Computed values

Li6ZnCl8 in Fm-3m by DFT (LDA) → density 2.645 g/cc, mean nearest-neighbor separation 2.454 Å, cell length a 9.936 Å, Zn-site bond length averaged over the 6 nearest neighbours 2.421 Å
MnSiCO in Cm by DFT-PBE → shortest bond length from O to its first coordination sphere 1.766 Å, maximum first-shell bond length around oxygen 1.766 Å
NbMo in Cmmm, at a pressure of 16 GPa by DFT-PBEsol → minimum optical phonon frequency ω_min at the Γ point (imaginary modes negative) 206.8 1/cm
ordered Mg0.5Cd0.5Te in P-4m2 by PBE+D3(BJ) → relative energy vs. the R3m polymorph 0.80 meV atom⁻¹
ScIn3O6 in P-3m1, +0.8% [11-20] uniaxial strain by DFT-PBE → atomic volume 13.7 A^3/atom
Hg4CdTe5 in Imm2 by MACE-MPA-0+D3(BJ) (machine-learned potential) → Hill shear modulus 12.43 GPa, isotropic Young's modulus in the Voigt–Reuss–Hill (VRH) scheme 33.69 GPa, Poisson's ratio from the Hill-averaged bulk and shear moduli 0.356, longitudinal sound speed in the polycrystalline material 2.756 km/s, shear sound speed (polycrystalline) 1.304 km/s, θD^el 133.2 K; vs experiment: Hg0.8Cd0.2Te (alloy, F-43m): Young's modulus 48.1 GPa (single crystal, (111) face, Bridgman-grown)
TiCoAgAl in P4mm by DFT-PBE → density 6.850 g/cc, mean nearest-neighbor separation 2.579 Å, cell length a 2.874 Å, lattice constant c 7.091 Å, Ag-site bond length averaged over the 14 nearest neighbours 2.982 Å
Al5GaP6 in P31m, biaxial ε∥ = +0.8%, (0001) plane by GFN1-xTB (tight binding) → atomic volume 21.9 A^3/atom